Crystal & Case & Theory & Remark & Total cross section for ionization by electron impact at 70 eV [Å²] & Total cross section for ionization by electron impact at 100 eV [Å²] & Total cross section for ionization by electron impact at 200 eV [Å²] & Total cross section for ionization by electron impact at 500 eV [Å²] & Total cross section for ionization by electron impact at 1000 eV [Å²] \\
\hline
gaseous RhBr(CO)3 & name: bromotricarbonylrhodium & binary-encounter-Bethe (BEB) theory on Hartree-Fock orbitals with an ωB97M-V threshold & not checked against measurements; Hartree-Fock's electronic state may differ from DFT's & 15.9 & 15.9 & 13.3 & 8.15 & 5.03 \\
gaseous SOCl & name: chlorooxosulfur & binary-encounter-Bethe (BEB) theory on Hartree-Fock orbitals with an ωB97M-V threshold & not checked against measurements & 7.03 & 6.96 & 5.62 & 3.33 & 2.03 \\
gaseous Zn(OiPr) & name: isopropoxozinc & binary-encounter-Bethe (BEB) theory on Hartree-Fock orbitals with an ωB97M-V threshold & not checked against measurements & 12.2 & 12.1 & 10.1 & 6.29 & 3.95 \\
gaseous CFCl2I & name: dichlorofluoroiodomethane & binary-encounter-Bethe (BEB) theory on Hartree-Fock orbitals with an ωB97M-V threshold & not checked against measurements & 12.9 & 12.5 & 9.84 & 5.75 & 3.48 \\
gaseous MgBr(NH2) & name: amidobromomagnesium & binary-encounter-Bethe (BEB) theory on Hartree-Fock orbitals with an ωB97M-V threshold & not checked against measurements & 9.52 & 8.92 & 6.71 & 3.78 & 2.25 \\
gaseous AgCl(N2) & name: chloro(dinitrogen)silver & binary-encounter-Bethe (BEB) theory on Hartree-Fock orbitals with an ωB97M-V threshold & not checked against measurements; Hartree-Fock's electronic state may differ from DFT's & 11.0 & 10.9 & 8.98 & 5.49 & 3.40 \\
gaseous SnCl2(thf) & name: dichloro(tetrahydrofuran)tin & binary-encounter-Bethe (BEB) theory on Hartree-Fock orbitals with an ωB97M-V threshold & not checked against measurements & 20.9 & 20.2 & 15.9 & 9.22 & 5.56 \\
gaseous Zn(OtBu)2 & name: bis(tert-butoxo)zinc & binary-encounter-Bethe (BEB) theory on Hartree-Fock orbitals with an ωB97M-V threshold & not checked against measurements & 26.0 & 25.9 & 21.4 & 13.1 & 8.08 \\
gaseous TiCp(OH)3 & name: (cyclopentadienyl)trihydroxotitanium & binary-encounter-Bethe (BEB) theory on Hartree-Fock orbitals with an ωB97M-V threshold & not checked against measurements; Hartree-Fock's electronic state may differ from DFT's & 18.2 & 18.2 & 15.2 & 9.23 & 5.69 \\
gaseous 4-NCC6H4NH2 & name: 4-aminobenzonitrile & binary-encounter-Bethe (BEB) theory on Hartree-Fock orbitals with an ωB97M-V threshold & not checked against measurements & 16.6 & 16.4 & 13.2 & 7.88 & 4.81 \\
gaseous GeCl2(SMe2) & name: dichloro(dimethyl sulfide)germanium & binary-encounter-Bethe (BEB) theory on Hartree-Fock orbitals with an ωB97M-V threshold & not checked against measurements & 18.8 & 17.9 & 13.7 & 7.80 & 4.66 \\
gaseous NiCpH & name: (cyclopentadienyl)hydridonickel & binary-encounter-Bethe (BEB) theory on Hartree-Fock orbitals with an ωB97M-V threshold & not checked against measurements; its ionization threshold is unsure; Hartree-Fock's electronic state may differ from DFT's & 13.3 & 13.1 & 10.8 & 6.69 & 4.17 \\
gaseous As(OEt) & name: ethoxoarsenic & binary-encounter-Bethe (BEB) theory on Hartree-Fock orbitals with an ωB97M-V threshold & not checked against measurements & 10.5 & 10.1 & 8.01 & 4.69 & 2.84 \\
gaseous PdH2 & name: palladium dihydride & binary-encounter-Bethe (BEB) theory on Hartree-Fock orbitals with an ωB97M-V threshold & not checked against measurements; Hartree-Fock's electronic state may differ from DFT's; a species has a lower, rearranged form & 5.90 & 5.83 & 4.83 & 2.98 & 1.84 \\
gaseous GaMeF & name: fluoro(methyl)gallium & binary-encounter-Bethe (BEB) theory on Hartree-Fock orbitals with an ωB97M-V threshold & not checked against measurements & 6.57 & 6.64 & 5.67 & 3.65 & 2.33 \\
gaseous GaBr2 & name: gallium dibromide & binary-encounter-Bethe (BEB) theory on Hartree-Fock orbitals with an ωB97M-V threshold & not checked against measurements & 10.8 & 10.1 & 7.75 & 4.54 & 2.79 \\
gaseous FeBr(CO) & name: bromo(carbonyl)iron & binary-encounter-Bethe (BEB) theory on Hartree-Fock orbitals with an ωB97M-V threshold & not checked against measurements; Hartree-Fock's electronic state may differ from DFT's & 9.39 & 9.23 & 7.58 & 4.68 & 2.91 \\
gaseous POI2 & name: diiodooxophosphorus & binary-encounter-Bethe (BEB) theory on Hartree-Fock orbitals with an ωB97M-V threshold & not checked against measurements & 13.5 & 12.7 & 9.61 & 5.44 & 3.24 \\
gaseous TaOCl2 & name: dichlorooxotantalum & binary-encounter-Bethe (BEB) theory on Hartree-Fock orbitals with an ωB97M-V threshold & not checked against measurements; Hartree-Fock's electronic state may differ from DFT's & 10.9 & 10.7 & 8.65 & 5.14 & 3.13 \\
gaseous SiH3(dmp) & name: (3-dimethylaminopropyl)silane & binary-encounter-Bethe (BEB) theory on Hartree-Fock orbitals with an ωB97M-V threshold & not checked against measurements & 19.7 & 19.0 & 14.9 & 8.67 & 5.23 \\
gaseous Zr(OMe)4(CO) & name: carbonyltetramethoxozirconium & binary-encounter-Bethe (BEB) theory on Hartree-Fock orbitals with an ωB97M-V threshold & not checked against measurements; Hartree-Fock's electronic state may differ from DFT's & 23.8 & 24.0 & 20.0 & 12.2 & 7.51 \\
gaseous MoCl3I & name: trichloroiodomolybdenum & binary-encounter-Bethe (BEB) theory on Hartree-Fock orbitals with an ωB97M-V threshold & not checked against measurements; its ionization threshold is unsure; Hartree-Fock's electronic state may differ from DFT's & 17.7 & 16.9 & 13.0 & 7.48 & 4.49 \\
gaseous WCl5(NHMe) & name: pentachloro(methylamido)tungsten & binary-encounter-Bethe (BEB) theory on Hartree-Fock orbitals with an ωB97M-V threshold & not checked against measurements; Hartree-Fock's electronic state may differ from DFT's & 23.5 & 22.9 & 18.1 & 10.5 & 6.37 \\
gaseous SeHPh & name: hydrido(phenyl)selenium & binary-encounter-Bethe (BEB) theory on Hartree-Fock orbitals with an ωB97M-V threshold & not checked against measurements & 16.8 & 16.1 & 12.5 & 7.23 & 4.35 \\